Simulation summary

Calculations on the (10-12) surface of SrPdP (space group P63/mmc) (ending in PdP over 2 Sr) with r2SCAN yield a vertical relaxation of surface palladium (negative towards the centre of the slab) of -0.06 angstrom and a vertical relaxation of surface phosphorus (negative towards the centre of the slab) of -0.22 angstrom. Calculations on Sn5Te6(10-1) (space group C2/m, monoclinic) (Sn5Te6 termination above Sn5Te6) with r2SCAN+rVV10 yield an E_surf of 0.31 J m⁻². Calculations on Sc vacancy in CaSc2O4 (space group Fd-3m) with r2SCAN with HSE06 band edges yield a transition level ε(-2/-3) measured from the VBM of 1.90 eV and a transition level ε(-2/-3) measured down from the CBM of 3.67 eV. With r2SCAN, we obtain for a self-trapped hole in Sr2TiO3F2 (space group P4/nmm, tetragonal) a trapping energy of 0.42 eV. Calculations on diffusion of interstitial Cl in bixbyite In2O3 (space group Ia-3, cubic) (q=-1) with r2SCAN yield a migration barrier in all three dimensions of 1.90 eV. Calculations on Cu2ZnGaTe4(101) (space group I-42m, tetragonal) (a half-occupied layer of Zn termination above Te) with r2SCAN+rVV10 yield a vacuum work function of 4.93 eV. With r2SCAN+rVV10 with HSE06 band edges, we obtain for Ba incorporated on the K sublattice (Ba_K) in K3AlP2 (space group P-1, triclinic) (2i site, fractional coordinates 0.31, 0.76, 0.18, growth regime where this defect forms most readily) (remark: further charges may be stable) a formation energy at the VBM for charge state +1 of -0.68 eV and a formation energy at the VBM for charge state -1 of 2.23 eV. Calculations on a neutral missing Cr atom (V_Cr) in oP10-CrB4 (in the chromium-rich limit) with r2SCAN yield a formation energy of 4.34 eV. With r2SCAN with HSE06 band edges, we obtain for Sb incorporated on the Te sublattice (Sb_Te) in MgTe2O5 (space group Pbcn, orthorhombic) (remark: further charges may be stable) a transition level ε(0/-1) measured from the VBM of 0.82 eV and a transition level ε(0/-1) measured down from the CBM of 2.54 eV. Calculations on CuGa3As2Te2(001) (space group P-4m2, tetragonal) (a half-occupied layer of Cu termination above Te, from the bulk band edges) with r2SCAN+rVV10 yield an EA of 4.08 eV. With HSE06, we obtain for ilmenite-type MnGeO3(0001) (Mn termination above 3 O, from the bulk band edges) an ionization energy of 5.04 eV. With r2SCAN+rVV10, we obtain for C4H14Br4N2Pb(-111) (space group P-1, triclinic) (Br termination above HBr, 4 H, H2Br, H, C, HBr, N and C2NH3, from the bulk band edges) an ionization energy of 6.08 eV. Calculations on Mg incorporated on the Be sublattice (Mg_Be) in antifluorite Be2C (in the growth regime where the defect forms most readily) with r2SCAN with HSE06 band edges yield a defect formation energy with EF halfway between the VBM and CBM of 2.45 eV. With r2SCAN+U+rVV10, we obtain for rhombohedral CrBr3(0001) (3 Br termination above 2 Cr) a cleavage energy of 14.6 meV/Å^2 and a direction-averaged surface stress (tensile positive) of 0.0 N/m. With r2SCAN with HSE06 band edges, we obtain for an Ag antisite on the Sc site (Ag_Sc) in AgScS2 (space group P-3m1, trigonal) (remark: further charges may be stable) an unpaired-electron count n_unp at a net charge of 0 of 2, an unpaired-electron count n_unp at a net charge of -1 of 1 and an unpaired-electron count n_unp at a net charge of -2 of 0.00. With r2SCAN with HSE06 band edges, we obtain for Sc on Mg's site in Mg2C (space group Fm-3m) (in the growth that favours it most) a formation energy at the VBM for charge state +1 of -0.84 eV and a formation energy at the VBM for charge state 0 of 0.54 eV. With r2SCAN+rVV10 with HSE06 band edges, we obtain for H vacancy in C4H5AgN2 (space group P21/c) (site 4e at 0.16 0.48 0.11) a transition level ε(+1/0) measured from the VBM of 0.52 eV, a transition level ε(+1/0) measured down from the CBM of 4.06 eV, a transition level ε(0/-1) measured from the VBM of 3.27 eV and a transition level ε(0/-1) measured down from the CBM of 1.31 eV. With HSE06, we obtain for diffusion of interstitial Al in zincblende BAs (q=+1) (remark: In r2SCAN a form with the displaced host atom further from the guest, or the host further rearranged, lies up to 0.7 eV below the lowest compact form; this method missed its lab check) a migration energy for three-dimensional diffusion of 0.80 eV. With r2SCAN, we obtain for the (01-12) surface of Li3In2 (space group R-3m) (ending in Li over In) a vacuum work function of 3.36 eV. Calculations on Nb incorporated on the Si sublattice (Nb_Si) in Mg2Si2AsP3 (space group C2, monoclinic) with HSE06 yield a transition level ε(+1/0) measured from the VBM of 0.85 eV, a transition level ε(+1/0) measured down from the CBM of 1.08 eV, a transition level ε(0/-1) measured from the VBM of 1.85 eV and a transition level ε(0/-1) measured down from the CBM of 0.08 eV. With r2SCAN, we obtain for PtAuIn2(10-11) (space group P-3m1, trigonal) (a half-occupied layer of Pt termination above In) an E_surf of 1.05 J m⁻². With r2SCAN, we obtain for CuPSe(100) (space group Pnma, orthorhombic) (Se termination above Cu) a direction-averaged surface stress (tensile positive) of 0.3 N/m. With r2SCAN, we obtain for CaBiO2F(10-1) (space group P21/m, monoclinic) (O termination above CaBi, from the bulk band edges) an EA of 2.17 eV. Calculations on YPt5Al2(103) (space group I4/mmm, tetragonal) (a half-occupied layer of Y termination above Pt) with r2SCAN yield a direction-averaged surface stress (tensile positive) of 2.5 N/m.